First-principles data

When Sc_Pb in tetragonal PTO [P4mm] (1 of 8 replaced) is calculated with PET-OMat-S (machine-learned potential), the energy of substitution is -4.09 eV.
When I_Te (next to 1 As and 2 Sb) in orthorhombic SbAsTe3 [Pnma] (1 of 24 replaced) is calculated with rVV10 (remark: doubtful), the energy of substitution is -0.41 eV.
We ran PBEsol on Ge_Si (site 1 of 2) in trigonal MgRh2Zn3Si2 [P3m1] (1 of 8 replaced) and found that its energy of substitution is 0.47 eV.
When Pd substituting for Al in B2 IrAl [Pm-3m] (1 in 16) is calculated with SG4, the energy of substitution is 2.24 eV.
When S_Se in orthorhombic CuAlSeTe [I212121] (1 of 8 replaced) is calculated with SevenNet-0 (machine-learned potential), the energy of substitution is -0.20 eV.
When Ti substituting for In in In2S3 [R-3c] (1 in 16) is calculated with PBEsol, the energy of substitution is -1.56 eV.
We ran HSE06 on W_Zr in cubic ZrZn3 [Pm-3m] (1 of 8 replaced) and found that its energy of substitution is 1.59 eV.
When Lu_La in orthorhombic LaY2AlO6 [Pmn21] (1 of 4 replaced) is calculated with PBEsol, the energy of substitution is -0.35 eV.
We ran PBEsol on Lu_Sc in C15 ScIr2 (1 of 8 replaced) and found that its energy of substitution is -0.13 eV.
When Y_Ba in orthorhombic BaCoSi2 [Pmmn] (1 of 8 replaced) is calculated with optB88-vdW (remark: doubtful: it includes the strain energy of another functional's geometry), the energy of substitution is -0.04 eV.
We ran r2SCAN on Te substituting for Br in Sr2CuO2Br [R-3m] (1 in 4) and found that its energy of substitution is 3.09 eV.
We ran MACE-MPA-0 (machine-learned potential) on Au_Ag (site 2 of 3) in trigonal Ag2Cu [P-3m1] (1 of 24 replaced) and found that its energy of substitution is -0.19 eV.
We ran PBEsol on Sn_As (site 4 of 6) in trigonal InAl4BAs6 [P3m1] (1 of 24 replaced) and found that its energy of substitution is 1.88 eV.
When Se_Al in zinc aluminate spinel [Fd-3m] (1 of 16 replaced) is calculated with WC (remark: doubtful: it includes the strain energy of another functional's geometry), the energy of substitution is 9.53 eV.
We ran HSE06 on Ni substituting for Rh in A15 Cr3Rh [Pm-3n] (1 in 8) (remark: doubtful: the cells may differ in a second way, such as a distortion that only some of them made, so their differences needn't come from the stated change) and found that its energy of substitution is -0.33 eV.
We ran LAK on Hf_Zr in tetragonal Mg2ZrPt3 [P4/mmm] (1 of 4 replaced) (remark: doubtful: it includes the strain energy of another functional's geometry) and found that its energy of substitution is -0.20 eV.
When P_Cu in 2H delafossite cuprous aluminate (1 of 8 replaced) is calculated with r2SCAN, the energy of substitution is 1.17 eV.
We ran SCAN+rVV10 on Rh substituting for As in Cu3AsS4 [I-42m] (1 in 4) (remark: doubtful: it includes the strain energy of another functional's geometry) and found that its energy of substitution is -0.30 eV.
We ran HSE06 on Cd_In in tetragonal ordered PdIn0.5Ga0.5 [P4/mmm] (1 of 8 replaced) and found that its energy of substitution is 0.01 eV.
When Hf_Ta (site 2 of 2) in monoclinic ordered Ta0.5Nb0.5P [C2] (1 of 9 replaced) is calculated with WC (remark: doubtful: it includes the strain energy of another functional's geometry), the energy of substitution is -0.34 eV.
We ran HSE06 on In_Ti in LiNbO3-type magnesium titanate [R3c] (1 of 8 replaced) (remark: doubtful: it includes the strain energy of another functional's geometry) and found that its energy of substitution is 8.06 eV.
When Pt_Ag in tetragonal silver indium telluride [I-42d] (1 of 8 replaced) is calculated with SevenNet-0 (machine-learned potential), the energy of substitution is 0.17 eV.
When Sn_Bi (site 1 of 2) in orthorhombic bismuth dioxide [Pnna] (1 of 16 replaced) is calculated with PET-MAD-S 1.6 (machine-learned potential), the energy of substitution is -0.55 eV.
When B substituting for C in Ta4GaAlC2 [P-6m2] (1 in 8) is calculated with r2SCAN+D3(BJ)-ATM+SOC (remark: doubtful: it includes the strain energy of another functional's geometry), the energy of substitution is 0.09 eV.
When Hf_W (next to 11 Pd and 1 W) in orthorhombic W3Pd13 [Amm2] (1 of 6 replaced) is calculated with optB88-vdW (remark: doubtful: it includes the strain energy of another functional's geometry), the energy of substitution is -2.93 eV.
We ran PBEsol on Sb_Sn (4-fold site) in rhombohedral Pt2AgSn4 [R-3m] (1 of 16 replaced) and found that its energy of substitution is 0.34 eV.
We ran r2SCAN+SOC on Sn_Si (site 2 of 2) in monoclinic ordered Ge0.8Si0.2 [Cm] (1 of 6 replaced) (remark: doubtful: it includes the strain energy of another functional's geometry) and found that its energy of substitution is 0.26 eV.
We ran PBEsol on Cu substituting for Rh in Sr3Rh4Bi4 [I-42m] (1 in 12) and found that its energy of substitution is 0.37 eV.
We ran MACE-MPA-0 (machine-learned potential) on Au_Bi in monoclinic Sc4GeCBi [P21/m] (1 of 4 replaced) and found that its energy of substitution is 0.47 eV.
When Nb_V in cubic VWMoMn [F-43m] (1 of 8 replaced) is calculated with mBEEF (remark: doubtful: it includes the strain energy of another functional's geometry), the energy of substitution is 0.30 eV.
When Nb substituting for Ti (site 2 of 3) in Ti3TaAl2C2 [P3m1] (1 in 12) is calculated with SOGGA (remark: doubtful: it includes the strain energy of another functional's geometry), the energy of substitution is 0.12 eV.
We ran SevenNet-l3i5 (machine-learned potential) on Cd_In in monoclinic La4RhIn [C2/c] (1 of 4 replaced) and found that its energy of substitution is 0.45 eV.